First-principles data

[rigid-ion Morse (force field)] (100) Mg₃MnO₄ surface (space group No. 139), film thickness 4.3 Å (remark: not the ground state): surface energy per unit area = 1.04 J m⁻²
[GGA-PBEsol] Cd2ZnSe3 (space group Imm2), (010) surface, 12.6 Å film: surface energy per unit area = 0.35 J m⁻²
[PET-OMat-S (machine-learned potential)] (101̄0) MgCuP surface (space group No. 189), film thickness 16.3 Å: surface energy per unit area = 1.00 J m⁻²
[HSE] (010) Hf₃Mo₂Pd surface (space group No. 65), film thickness 20.6 Å (remark: doubtful: it includes the strain energy of another functional's geometry): surface energy per unit area = 2.69 J m⁻²
[HSE] (010) Al₃PAs₂ surface (space group No. 36), film thickness 10.3 Å: surface energy per unit area = 0.77 J m⁻²
[GGA-PBEsol] (010) Sr₂Ga₂Ge surface (space group No. 12), film thickness 8.4 Å: surface energy per unit area = 0.79 J m⁻²
[r2SCAN+rVV10] Sc3Te2Se2 (space group C2/m), (110) surface, 11.1 Å film: surface energy per unit area = 0.80 J m⁻²
[DFT-LDA] (010) Ti₂PtAl₃ surface (space group No. 65), film thickness 12.0 Å (remark: doubtful: it includes the strain energy of another functional's geometry): surface energy per unit area = 2.11 J m⁻²
[PET-MAD-S 1.6 (machine-learned potential)] Ba2Au (space group I4/mcm), (100) surface, 11.8 Å film: surface energy per unit area = 0.36 J m⁻²
[HISS] Ca5Au4Ge (space group P4/mmm), (110) surface, 10.0 Å film (remark: doubtful: it includes the strain energy of another functional's geometry): surface energy per unit area = 0.62 J m⁻²
[vdW-DF] Hf2NiCu3Al2 (space group P3m1), (11-20) surface, 4.1 Å film (remark: doubtful: it includes the strain energy of another functional's geometry): surface energy per unit area = 1.75 J m⁻²
[r²SCAN] (101̄0) W₂Co₃Ni₃ surface (space group No. 155), film thickness 3.9 Å: surface energy per unit area = 2.53 J m⁻²
[r2SCAN+SOC] (100) Zr₂Sn surface (space group No. 62), film thickness 8.9 Å: surface energy per unit area = 1.68 J m⁻²
[vdW-DF3-opt1] BiF3 (space group Pnma), (100) surface, 16.3 Å film (remark: doubtful: it includes the strain energy of another functional's geometry): surface energy per unit area = 0.78 J m⁻²
[r²SCAN] (112̄0) Ga₃AlPSb₃ surface (space group No. 156), film thickness 6.3 Å: surface energy per unit area = 0.54 J m⁻²
[WC] RhNbO4 (space group I41md), (100) surface, 10.1 Å film (remark: doubtful: it includes the strain energy of another functional's geometry): surface energy per unit area = 1.18 J m⁻²
[MACE-MPA-0 (machine-learned potential)] (112̄0) Ga₃Al₂P₄Sb surface (space group No. 160), film thickness 7.9 Å: surface energy per unit area = 0.60 J m⁻²
[r²SCAN] Ni2ZrGe2 (space group P4/nmm), (100) surface, 7.6 Å film: surface energy per unit area = 1.62 J m⁻²
[MACE-MPA-0 (machine-learned potential)] (112̄0) CoAgCu₅ surface (space group No. 160), film thickness 5.2 Å: surface energy per unit area = 1.31 J m⁻²
[GGA-PBEsol] (112̄0) YTlGeBr₆ surface (space group No. 149), film thickness 3.6 Å (remark: doubtful: the cell's symmetry or starting geometry may have kept it from a lower structure): surface energy per unit area = 0.19 J m⁻²
[GGA-PBEsol] (112̄0) Sc₄InBiN₂ surface (space group No. 187), film thickness 4.9 Å: surface energy per unit area = 1.45 J m⁻²
[GGA-PBEsol] (101) MoCr₈ surface (space group No. 139), film thickness 10.8 Å: surface energy per unit area = 3.69 J m⁻²
[PET-OMat-S (machine-learned potential)] (001) V₇W₂Mo₂ surface (space group No. 12), film thickness 17.1 Å: surface energy per unit area = 2.86 J m⁻²
[HSE] (001) MgSnGe₂O₆ surface (space group No. 15), film thickness 10.7 Å: surface energy per unit area = 0.72 J m⁻²
[r²SCAN] (110) Ti₂CrIr surface (space group No. 225), film thickness 6.4 Å: surface energy per unit area = 2.26 J m⁻²
[SevenNet-l3i5 (machine-learned potential)] (100) KCuFCl₂ surface (space group No. 140), film thickness 10.5 Å: surface energy per unit area = 0.12 J m⁻²
[TM] (100) SrIr₂As₂ surface (space group No. 139), film thickness 8.1 Å (remark: doubtful: it includes the strain energy of another functional's geometry): surface energy per unit area = 1.18 J m⁻²
[r²SCAN] (010) MoIr₂ surface (space group No. 63), film thickness 14.3 Å: surface energy per unit area = 3.41 J m⁻²
[PET-OMat-S (machine-learned potential)] (001) CoPdNi surface (space group No. 12), film thickness 10.1 Å: surface energy per unit area = 1.90 J m⁻²
[HISS] SrAu2ZnSn (space group I-4m2), (100) surface, 8.8 Å film (remark: doubtful: it includes the strain energy of another functional's geometry): surface energy per unit area = 0.81 J m⁻²
[WC] (112̄0) CsMnVCl₆ surface (space group No. 149), film thickness 6.3 Å (remark: doubtful: it includes the strain energy of another functional's geometry): surface energy per unit area = 0.16 J m⁻²
[HISS] SbGaS2Te (space group Cc), (010) surface, 18.6 Å film (remark: doubtful: it includes the strain energy of another functional's geometry): surface energy per unit area = 0.05 J m⁻²